First-principles data

| Formula | Space group | Case | Theory | Remark | ¹⁷⁷Hf isotropic hyperfine parameter a<sub>iso</sub> [MHz] | b(¹⁷⁷Hf) in A∥ = a + 2b [MHz] |
|---|---|---|---|---|---|---|
| monoclinic HfO<sub>2</sub> | P2<sub>1</sub>/c, monoclinic | vacancy–vacancy complex (VO–VHf), charge -1, spin 1/2, on the O site with 3 Hf at a mean 2.08 Å, about C1 symmetry, nucleus: Hf with 7 O at 2.01 to 2.26 Å, 2.12 Å from the atom with the most spin | hybrid DFT (HSE06) | this charge is never the stable one; the isotropic part lacks core polarization | -22.2 | -0.90 |